PBEsol on HSE06 bands predicts that holes in orthorhombic GeS in Pnma has a phonon cutoff energy of 41 meV.

DFT-r2SCAN predicts that BaSr2Al2Sn2 in Immm has a phonon cutoff energy of 45 meV.

DFT-r2SCAN gives ScZrNi2Al4 in Amm2 a phonon cutoff energy of 51 meV.

DFT-r2SCAN predicts that PtTe2 in P-3m1 has a phonon cutoff energy of 22 meV.

DFT-r2SCAN predicts that Nb2Sn in I4/mmm, tetragonal has a phonon cutoff energy of 30 meV.

DFT-r2SCAN gives indium triphosphide (InP3) in R-3m, rhombohedral a phonon cutoff energy of 55 meV.

PBEsol on HSE06 bands + spin-orbit coupling predicts that electron transport in wurtzite cadmium(II) telluride has a phonon cutoff energy of 21 meV.

PBEsol on HSE06 bands predicts that electron transport in CuAu-ordered InGaP2 in P-4m2, tetragonal has a phonon cutoff energy of 45 meV.

DFT-r2SCAN gives BaNi2Si in Pmmn, orthorhombic a phonon cutoff energy of 48 meV.

DFT-r2SCAN gives PrAl2Si2 in P-3m1, trigonal a phonon cutoff energy of 47 meV.

DFT-r2SCAN gives trimolybdenum phosphide (Mo3P) in I-42m, tetragonal a phonon cutoff energy of 53 meV.

DFT-r2SCAN predicts that Ho2NiAs2 in P6_3/mmc, hexagonal has a phonon cutoff energy of 34 meV.

PBEsol + spin-orbit coupling predicts that NiAs-type PtSn has a phonon cutoff energy of 25 meV.

PBEsol + spin-orbit coupling gives NiAs-type RhBi a phonon cutoff energy of 26 meV.

DFT-r2SCAN gives CeCo4B4-type YRh4B4 a phonon cutoff energy of 93 meV.

DFT-r2SCAN gives NbCuSi2 in P4/nmm, tetragonal a phonon cutoff energy of 54 meV.

PBEsol + spin-orbit coupling predicts that HfCu2P2 in P-3m1, trigonal has a phonon cutoff energy of 49 meV.

PBEsol on HSE06 bands + spin-orbit coupling predicts that p-type conduction in Zn8Se7S in F-43m, cubic has a phonon cutoff energy of 36 meV.

PBEsol on HSE06 bands predicts that electron transport in CdI2-type hafnium(IV) sulfide (remark: The power factor isn't converged with the carriers' mesh of wavevectors) has a phonon cutoff energy of 40 meV.

PBEsol + spin-orbit coupling predicts that TaRh3Al2 in P4/mmm, tetragonal has a phonon cutoff energy of 50 meV.

DFT-r2SCAN gives orthorhombic BaNi2P4 a phonon cutoff energy of 57 meV.

PBEsol on HSE06 bands gives p-type conduction in layered lithium niobite a phonon cutoff energy of 87 meV.

DFT-r2SCAN gives NiCu2Zn in P4/mmm, tetragonal a phonon cutoff energy of 33 meV.

DFT-r2SCAN predicts that Mg4Ir7As6 in Im-3m has a phonon cutoff energy of 37 meV.

DFT-r2SCAN predicts that MgNb2B6 in P6/mmm, hexagonal has a phonon cutoff energy of 110 meV.

PBEsol on HSE06 bands predicts that electron transport in 1T-zirconium disulphide in P-3m1, trigonal has a phonon cutoff energy of 43 meV.

PBEsol + spin-orbit coupling predicts that TaW3 in P2/m, monoclinic has a phonon cutoff energy of 28 meV.

DFT-r2SCAN predicts that Heusler Ni2ZrGa in Fm-3m, cubic has a phonon cutoff energy of 28 meV.

DFT-r2SCAN predicts that CoGaAl in Pnma, orthorhombic has a phonon cutoff energy of 48 meV.

DFT-r2SCAN gives zirconium sulfocarbide MAX phase a phonon cutoff energy of 71 meV.

DFT-r2SCAN gives B2 ScPd a phonon cutoff energy of 34 meV.

DFT-r2SCAN gives PrSn3 in Pm-3m, cubic a phonon cutoff energy of 18 meV.